First-principles data

Compound	Space group	Case	Functional	Result
intermetallic LaY2Pd9	P4/mmm	Ni_{Pd} defect (site 2 of 4), 1-in-18 replacement	GGA-PBEsol	density of states within about 0.4 eV of the Fermi level 0.616 states/eV per atom; spin polarisation near the Fermi level -5.54 %
ruthenium triiodide	P63/mcm	Fe_{Ru} defect, 1-in-6 replacement	rVV10	density of states within about 0.4 eV of the Fermi level 0.940 states/eV per atom; spin polarisation near the Fermi level 1.33 %; net spin moment of the cell 2.243 μB; largest spin moment on one atom 3.233 μB
Hf3Co4Ge2Si2	C2/m	-	LDA (VWN)	density of states within about 0.4 eV of the Fermi level 0.656 states/eV per atom
Y3SeS2	P-3m1	La substituting for Y (next to 6 S), 1 in 12	r²SCAN	density of states within about 0.4 eV of the Fermi level 0.476 states/eV per atom